First-principles data

Within DFT (PBEsol), anti-site disordering in PdSi (palladium monosilicide) (#62) (LRO parameter 0.75, ordered = 1, random = 0) (remark: a cell changed shape, which a film might not allow) is found to have a shortest distance from Pd to the nearest Pd of 2.59 Å, a shortest distance from Pd to the nearest Si of 2.27 Å and a shortest distance from Si to the nearest Si of 2.30 Å.